When Ba2AuZnN (P21/m) is calculated with r²SCAN+rVV10, the EFG tensor eigenvalue Vzz for Zn is -13.6 ×10²¹ V/m², the η of the EFG at Zn is 0.70, the magnitude of the Zn quadrupole coupling constant is 40.1 MHz, the highest-frequency Zn NQR line is 11.1 MHz, the EFG tensor eigenvalue Vzz for N is 1.88 ×10²¹ V/m² and the η of the EFG at N is 0.30. We ran r²SCAN+rVV10 on NbSe2Ta2Te4 (P3m1, No. 156) and found that its EFG tensor eigenvalue Vzz for Nb is -7.94 ×10²¹ V/m², its η of the EFG at Nb is 0.00, its magnitude of the Nb quadrupole coupling constant is 61.4 MHz and its highest-frequency Nb NQR line is 10.2 MHz.